DFT results

Compound & Case & Theory & Remark & Result \\
\hline
reaction SiH* → H* + Si* on Si-terminated Mo3Si(110) precovered with 17.7 F per nm² & 1.35 nm² of surface per periodic cell & RPBE//rev-vdW-DF2 & not checked against measurements; the surface itself rearranges; the layer rearranges into a higher form than its reference, and a lower one may exist; an adsorbed state may be short-lived & reaction energy E$_{rxn}$, non-interacting separate adsorbates 1.01 eV \\
(101) face of alpha-cristobalite SiO$_2$ carrying 4.9 hydroxyls per square nanometre as single silanols & O atom (in C4H13N2OV; bonded to H and V; accepting 2 H bonds from O) of the adsorbed product of the step O-V(NMe2)3* + H2O → O-V(NMe2)2(OH)* + HNMe2 (earlier: V(NMe2)4 binds at O-H and loses NMe2 as HNMe2), at a coverage of 0.61/nm² & PBEsol ΔSCF on r²SCAN+rVV10 geometries & not checked against measurements; the product may have lower forms & ΔE$_B$(O 1s) relative to O bound to 2 H in H$_2$O(g) -2.05 eV \\